According to HSE, CsPbBi (space group No. 36) has a computed band gap of 0.61 eV.
At the r2SCAN+U level, LiCrF₄ (space group No. 5) shows a volume of 10.5 Å³/atom.
According to GGA-PBE, LaAuSn (space group No. 186) has a net moment of 0.00 μB/atom.
According to HSE06+D3, MgThN2 (space group P3m1) has a computed least direct gap of 3.18 eV, a density of 7.56 g/cm³ and an energy above competing phases of 116 meV/atom.
According to HSE, Pb2ZnF6 (space group P-3m1) has an energy of formation of -2.35 eV/atom.
At the r2SCAN+U with independent particles and HSE06's gap, at long wavelengths level, LiMnVO₄ (space group No. 63) (gap: HSE06, wavelength: 589, thickness: 500) shows a long-wave refractive index by independent particles of 2.09 and a long-wave birefringence by independent particles of 0.071.
At the HSE06+D3 level, LuOCl (lutetium oxychloride) (space group No. 129) shows a computed band gap of 6.66 eV.
According to GGA-PBEsol, Zr₂Fe₃Ni₉P₇ (space group No. 174) has an energy of formation of -0.83 eV/atom.